Sb2O3 [P21/c], -1.2% biaxial strain in the (010) plane by rVV10 → total energy per atom referenced to zero strain 1.599 meV atom⁻¹, avg. in-plane stress (+ = tension) -1.258 GPa
AlGa₃AsSb₃ [Pmm2], +2.4% biaxial strain in the (100) plane, other dimensions held by r²SCAN → total energy per atom referenced to zero strain 13.32 meV atom⁻¹, avg. in-plane stress (+ = tension) 3.085 GPa
Ru₂ZrHfSb₂ [P-4m2], -1.2% uniaxial strain along [110] by MACE-MPA-0 (machine-learned potential) → total energy per atom referenced to zero strain 1.841 meV atom⁻¹, tension-positive uniaxial stress -2.313 GPa
In₂CuAgTe₄ [I-42m], +2% biaxial strain in the (001) plane by PET-OMat-S (machine-learned potential) → total energy per atom referenced to zero strain 3.482 meV atom⁻¹, avg. in-plane stress (+ = tension) 0.837 GPa
InK₃I₄ [I4/mmm], +1% uniaxial strain along [100] by GGA-PBEsol → total energy per atom referenced to zero strain 0.411 meV atom⁻¹, tension-positive uniaxial stress 0.306 GPa
CsAcSe2 [P63/mmc], +1.6% biaxial strain in the (11-20) plane by optB86b-vdW → total energy per atom referenced to zero strain 3.331 meV atom⁻¹, avg. in-plane stress (+ = tension) 0.898 GPa
Cd₃Se₂Te [P3m1], +1.5% biaxial strain in the (0001) plane by r²SCAN → total energy per atom referenced to zero strain 3.303 meV atom⁻¹, avg. in-plane stress (+ = tension) 1.126 GPa
B3 ZnO, -1.2% uniaxial strain along [001] by rSCAN → total energy per atom referenced to zero strain 0.367 meV atom⁻¹, tension-positive uniaxial stress -0.565 GPa
B2NAs [P-4m2], -1.6% uniaxial strain along [001] by GFN1-xTB (tight binding) → total energy per atom referenced to zero strain 2.597 meV atom⁻¹, tension-positive uniaxial stress -5.399 GPa
AlGa₂N₃ [Imm2], +2% biaxial strain in the (001) plane, other dimensions held by mBEEF → total energy per atom referenced to zero strain 11.15 meV atom⁻¹, avg. in-plane stress (+ = tension) 8.923 GPa
ZrSe3 [P21/m], -2% uniaxial strain along [010] by optPBE-vdW → total energy per atom referenced to zero strain 3.669 meV atom⁻¹, tension-positive uniaxial stress -2.330 GPa
SnZrHfSe₆ [P312], -1.5% biaxial strain in the (0001) plane by PET-OMat-S+D3(BJ) (machine-learned potential) → total energy per atom referenced to zero strain 4.330 meV atom⁻¹, avg. in-plane stress (+ = tension) -1.891 GPa
InN, +5.4% shear strain between [1-100] and [11-20] by GGA-PBEsol → total energy per atom referenced to zero strain 7.539 meV atom⁻¹, σ_shear 2.920 GPa
ZnIr₂Zr [P4/mmm], +0.75% biaxial strain in the (110) plane by PET-OMat-S (machine-learned potential) → total energy per atom referenced to zero strain 2.061 meV atom⁻¹, avg. in-plane stress (+ = tension) 2.784 GPa
Al₃PAs₂ [P6₃mc], -2% uniaxial strain along [1-100] by r²SCAN → total energy per atom referenced to zero strain 3.490 meV atom⁻¹, tension-positive uniaxial stress -2.513 GPa
CaY2SnO6 [R3], +3% biaxial strain in the (10-10) plane by r²SCAN → total energy per atom referenced to zero strain 16.12 meV atom⁻¹, avg. in-plane stress (+ = tension) 6.094 GPa
MoMg₃P₄ [Pmn2₁], -0.5% uniaxial strain along [100] by GGA-PBEsol → total energy per atom referenced to zero strain 0.060 meV atom⁻¹, tension-positive uniaxial stress -0.162 GPa
AuAgBaF₆ [C2], +4.5% shear strain between [001] and [010] by GGA-PBEsol → total energy per atom referenced to zero strain 0.382 meV atom⁻¹, σ_shear 0.163 GPa
CaIrO3-type MgGeO₃, -1% biaxial strain in the (010) plane by PET-MAD-S 1.6+D3(BJ) (machine-learned potential) → total energy per atom referenced to zero strain 2.942 meV atom⁻¹, avg. in-plane stress (+ = tension) -5.246 GPa
Ga₃NAs₂ [I-4m2], +0.5% biaxial strain in the (001) plane by PET-OMat-S (machine-learned potential) → total energy per atom referenced to zero strain 0.413 meV atom⁻¹, avg. in-plane stress (+ = tension) 0.690 GPa
Ga₂In₃As₄Sb [R3m], -1% biaxial strain in the (0001) plane by MACE-MPA-0 (machine-learned potential) → total energy per atom referenced to zero strain 1.658 meV atom⁻¹, avg. in-plane stress (+ = tension) -0.934 GPa
SnMgCuAgTe₄ [I-4], -2% uniaxial strain along [001] by GGA-PBEsol → total energy per atom referenced to zero strain 0.993 meV atom⁻¹, tension-positive uniaxial stress -0.505 GPa
wurtzite GaN [P63mc], +2.4% uniaxial strain along [11-20], other dimensions held by Tersoff (force field) → total energy per atom referenced to zero strain 6.953 meV atom⁻¹, tension-positive uniaxial stress 8.028 GPa
HgGa4P4Te [R3m], -3.6% biaxial strain in the (0001) plane, other dimensions held by HSE → total energy per atom referenced to zero strain 35.65 meV atom⁻¹, avg. in-plane stress (+ = tension) -7.555 GPa
Si₃C [P-4m2], -0.8% biaxial strain in the (001) plane by Tersoff (force field) (remark: doubtful: it relaxed to a cell whose proportions differ from the given one's by over 8%) → total energy per atom referenced to zero strain 0.959 meV atom⁻¹, avg. in-plane stress (+ = tension) -1.366 GPa
NaLiSrSiO4 [I-4], -3% biaxial strain in the (001) plane, other dimensions held by CHGNet 0.3.0+D3(BJ) (machine-learned potential) → total energy per atom referenced to zero strain 15.74 meV atom⁻¹, avg. in-plane stress (+ = tension) -7.681 GPa
CuZn₂ [P4/nmm], -2.4% biaxial strain in the (001) plane by PET-OMat-S (machine-learned potential) → total energy per atom referenced to zero strain 1.026 meV atom⁻¹, avg. in-plane stress (+ = tension) -0.428 GPa
Hg₄SSeTe₂ [I-42m], -1.2% uniaxial strain along [110] by Stillinger-Weber (force field) → total energy per atom referenced to zero strain 0.572 meV atom⁻¹, tension-positive uniaxial stress -0.491 GPa
Pb₃Mg₂S₃Se₂ [R-3m], +2% biaxial strain in the (10-10) plane, other dimensions held by MACE-MPA-0 (machine-learned potential) → total energy per atom referenced to zero strain 7.321 meV atom⁻¹, avg. in-plane stress (+ = tension) 2.277 GPa
Sn₂Pb₃Se₄Te [R3m], +6.75% shear strain between [0001] and [1-100] by optB88-vdW → total energy per atom referenced to zero strain 18.16 meV atom⁻¹, σ_shear 2.833 GPa
MgCd4Se5 [R3m], +1.2% biaxial strain in the (0001) plane by PET-OMAD-S (machine-learned potential) → total energy per atom referenced to zero strain 2.054 meV atom⁻¹, avg. in-plane stress (+ = tension) 0.966 GPa
alpha-Si₃N₄ [P31c], +3% biaxial strain in the (11-20) plane by PET-OMat-S (machine-learned potential) → total energy per atom referenced to zero strain 26.20 meV atom⁻¹, avg. in-plane stress (+ = tension) 12.82 GPa